r2SCAN on HSE06 geometries predicts that Ga(In)–N(O) in cubic In2O3 (charge +3, spin 1, on the In site with 6 O at a mean 2.19 Å, about C1 symmetry, nucleus: In with 6 O at 2.09 to 2.48 Å, 3.36 Å from the atom with the most spin) (remark: the ground state is unsure) has a ¹¹⁵In nuclear quadrupole coupling constant of 280 MHz and a net unpaired spin inside the atomic Voronoi polyhedron of 0.007 electrons.